{"formula": "tetragonal Ba4AgIn", "sg": "No. 123", "xc": "HSE06", "density of states N(E) averaged over approximately EF ± 0.4 eV [states/eV per atom]": 0.922}
{"formula": "cubic ordered MgSe0.75S0.25", "sg": "No. 221", "xc": "PBEsol", "theoretical energy band gap [eV]": 1.89}
{"formula": "orthorhombic Sc4PSeS2", "sg": "No. 74", "xc": "PBEsol", "volume [A^3/atom]": 18.1}
{"formula": "ZrTaSe2Te2", "sg": "P-3m1", "case": "neutral Te interstitial, 24-atom cell", "xc": "HISS", "density of states N(E) averaged over approximately EF ± 0.4 eV [states/eV per atom]": 0.295}
{"formula": "hexagonal RbY2TlS4(11-20) surface", "sg": "No. 187", "case": "film thickness 8.0 Å", "xc": "HSE06", "theoretical energy band gap [eV]": 3.23}
{"formula": "trigonal FeCo3Ni2", "sg": "No. 156", "xc": "SevenNet-0 (machine-learned potential)", "remark": "without LO-TO splitting", "highest optical phonon frequency at Γ [cm-1]": 318}
{"formula": "orthorhombic TiNbCo2Pt2Al2", "sg": "No. 21", "xc": "MACE-MPA-0 (machine-learned potential)", "volume [A^3/atom]": 14.2}
{"formula": "hexagonal LaCoNi", "sg": "No. 187", "case": "point defect Au_Co, site fraction 1/8", "xc": "HSE06", "energy of substitution [eV]": -1.96}
{"formula": "Sc6Zr2O", "sg": "C2/m", "case": "(100) surface, 5.8 Å film", "xc": "r2SCAN", "specific surface energy [J m-2]": 1.41}
{"formula": "Rb2Pt3S4", "sg": "Fmmm", "case": "neutral Pt vacancy (site 2 of 2), 36-atom cell", "xc": "RS-DDH", "theoretical width of the largest electronic gap close to EF [eV]": 1.615}
{"formula": "tetragonal TaFe2Pt", "sg": "No. 119", "xc": "EAM (force field)", "lowest q = 0 optical phonon frequency ν_opt (minus sign if imaginary) [cm-1]": 115.3}
{"formula": "orthorhombic MnCo3B2", "sg": "No. 42", "xc": "MACE-MPA-0 (machine-learned potential)", "remark": "without LO-TO splitting", "highest optical phonon frequency at Γ [cm-1]": 509}
{"formula": "Cu3Au-type PtCu3(111) surface", "case": "film thickness 6.4 Å", "xc": "r2SCAN", "remark": "doubtful", "density of states N(E) averaged over approximately EF ± 0.2 eV [states/eV per atom]": 0.329}
{"formula": "tetragonal Hf3Si2(100) surface", "sg": "No. 127", "case": "film thickness 10.5 Å", "xc": "HSE06", "density of states N(E) averaged over approximately EF ± 0.2 eV [states/eV per atom]": 0.586}
{"formula": "trigonal RbCdInCl6", "sg": "No. 149", "case": "point defect Cl_i[0], cell size N_atoms = 27", "xc": "PBEsol", "net μ_spin per cell [μB]": 1, "maximum local spin moment [μB]": 0.558}
{"formula": "monoclinic Sn3GeSi10", "sg": "No. 8", "case": "point defect Ga_Si (site 9 of 10), site fraction 1/50", "xc": "optPBE-vdW", "density of states N(E) averaged over approximately EF ± 0.4 eV [states/eV per atom]": 0.068}
{"formula": "CaPtGa2", "sg": "Cmcm", "case": "(010) surface, 15.1 Å film", "xc": "rMS-RPBEl", "theoretical energy band gap [eV]": 0.00}
{"formula": "orthorhombic Ag2Au6Sn", "sg": "No. 71", "xc": "PET-OMAD-S (machine-learned potential)", "aggregate shear-wave velocity VS [km/s]": 1.106, "θD from elastic constants [K]": 144.2}
{"formula": "rhombohedral bismuth telluride", "sg": "No. 160", "xc": "HLE17", "CBM effective mass [m_0]": 0.14, "measured": "Bi2Te3 (tetradymite, R-3m): electron mass 0.58 m_e (density-of-states)"}
{"formula": "hexagonal BaW3Se3", "sg": "No. 176", "xc": "PET-MAD-S 1.6 (machine-learned potential)", "bulk modulus [GPa]": 54}
{"formula": "orthorhombic MgSnO2", "sg": "No. 25", "xc": "r2SCAN", "theoretical lowest direct band-gap energy E_dir [eV]": 2.220}
{"formula": "monoclinic HfZrTi2S4Se4", "sg": "No. 12", "xc": "rVV10", "bulk modulus [GPa]": 38}
{"formula": "Ta3W5", "sg": "P4/mmm", "case": "(110) surface, 4.5 Å film", "xc": "HSE06", "theoretical energy band gap [eV]": 0.00}
{"formula": "rhombohedral Mg2YPd4Al", "sg": "No. 166", "xc": "BLYP", "density of states N(E) averaged over approximately EF ± 0.4 eV [states/eV per atom]": 0.391}